Simulation summary

PBE+D3(BJ) run on ordered In₀.₇₅Ga₀.₂₅S [P3m1, #156] finished: formation enthalpy = -0.6 eV per atom
MEAM (force field) run on dhcp Al [P6₃/mmc, #194], (0001) in-plane biaxial strain of +2% finished: strain energy per atom = 5.217 meV per atom, average in-plane stress (σxx + σyy)/2 (tensile > 0) = 2.397 GPa
TPSS run on cubic BaTiO3 [Pm-3m], -3.6% uniaxial strain along [110] (remark: doubtful) finished: hole effective mass (harmonic mean over directions) = 0.577 m_e
PET-OMat-S (machine-learned potential) run on CoCu₂Pd₃In₆ [P2/m, #10] finished: GH = 36.64 GPa, isotropic Young's modulus in the Voigt–Reuss–Hill (VRH) scheme = 96.62 GPa, Poisson's ratio (Voigt–Reuss–Hill average) = 0.319, polycrystalline longitudinal sound velocity = 4.061 km s⁻¹, vt (polycrystal) = 2.095 km s⁻¹, θD from elastic constants = 258.2 K
GGA-PBEsol run on LiBaP [P-62m] finished: computed Eg^dir = 0.706 eV
WC run on NaPb₃ [P4/mmm, #123], -2.25% equibiaxial strain in (110), other strain components zero finished: computed Eg = 0.0 eV [measured: unstrained NaPb3 (cubic, Pm-3m): band gap = 0 eV (a metal, no gap)]
DFT-LDA run on Hf₂W₂N₅ [C2/m, #12], (001) in-plane biaxial strain of +1.5% finished: lattice parameter along the a axis = 9.717 angstrom, unit cell dimension b = 4.295 angstrom, unit cell dimension c = 6.768 angstrom, density ρ = 13.07 g cm⁻³, mean NN distance = 2.096 angstrom, minimum first-shell distance around N = 2.006 angstrom
PBE+D3(BJ) run on Sn₂SSe₂Te [P3̄m1, #164] finished: density ρ = 5.964 g cm⁻³, mean NN distance = 2.778 angstrom, lattice parameter along the a axis = 3.829 angstrom, unit cell dimension c = 24.35 angstrom, ⟨d⟩ from the Sn site to its 6 NNs = 2.909 angstrom
SevenNet-0 (machine-learned potential) run on CoNi [R-3m] finished: V/N = 11 Å3/atom
GGA-PBEsol run on InGaPSb [Pmm2, #25], (100) in-plane biaxial strain of +2.4% finished: V/N = 28 Å3/atom
HSE06@PBE run on Li2SbOF5 [P31], +1.6% biaxial strain in the (0001) plane finished: computed Eg^dir = 4.513 eV
DFT-LDA run on CrB-type ZrAl [Cmcm, #63] finished: near-Fermi-level density of states (DOS, window half-width ≈ 0.2 eV) = 0.727 states/eV per atom, Fermi velocity averaged over the Fermi surface = 3.806 10⁵ m/s